HSE06-D3(BJ)//r2SCAN+rVV10 run on hydroxylated rutile SnO2(110) surface, terminal OH density 4.7 nm⁻² and bridging OH density 4.7 nm⁻², reaction O-H* + Ru(dmbd)(CO)3 → O-Ru(CO)3(dmbd·H)* (Ru(dmbd)(CO)3 = tricarbonyl(2,3-dimethylbutadiene)ruthenium), 1.29 nm² cell (remark: r2SCAN+rVV10 missed its lab check on barriers; other bonds change too; sensitive to the slab's thickness; the saddle may be that of another motion) finished: activation energy E_a referenced to the adsorbed state = 1.22 eV, E_TS relative to the separated reactants = 0.51 eV
rev-vdW-DF2//r2SCAN+rVV10 run on wurtzite CoO(0001) with 5.7 bridging OH per nm² (a model of cobalt's native oxide), carrying the product of Mo(CO)6 → Mo(CO)5* + CO, reaction Mo(CO)5* + H2 → Mo(CO)4(H2)* + CO, 1.40 nm² cell (remark: not checked against measurements; a lower path may exist; the ligand could probably leave far faster unaided; this method nearly closes the oxide's gap) finished: activation energy E_a referenced to the adsorbed state = 0.50 eV, E_TS relative to the separated reactants = 0.42 eV
HSE06-D3(BJ)//r2SCAN+rVV10 run on a-Al2O3 slab with 7.2 surface OH per nm², reaction MoCl5 → MoCl4* + Cl* at a full inhibitor layer of benzoic acid (bound by PhCOOH + OH* → C7H5O2* + H2O; 4.5 per nm²), 1.11 nm² cell (remark: not checked against measurements; from a constrained structure, not a true saddle; its electronic state is in doubt; one patch of a glass that a learned potential made; the slab has a lower form) finished: activation energy E_a referenced to the adsorbed state = 4.64 eV
r2SCAN+rVV10 run on disordered RuO2/Ru(0001) with 3.8 OH nm⁻², a stand-in for ruthenium's native oxide, reaction O-H* + Hf(NEtMe)4 → O-Hf(NEtMe)3* + HNEtMe (Hf(NEtMe)4 = tetrakis(ethylmethylamido)hafnium), 1.57 nm² cell (remark: this method missed its lab check on barriers; a lower path may exist; a lower, reacted state exists; a structure isn't fully relaxed; includes a change of the surface's moments; includes a rearrangement of the surface; one patch of a glass that a learned potential made) finished: activation energy E_a referenced to the adsorbed state = 0.30 eV